When the gas-phase dissociative ionization e⁻ + SiH2(OSiMe3) → SiH2 + OSiMe3⁺ (rearranged) + 2 e⁻ is calculated with PBE0-D3(BJ)//ωB97X-D3(BJ) (remark: not checked against measurements), the thermodynamic threshold (T = 0 K) is 10.57 eV.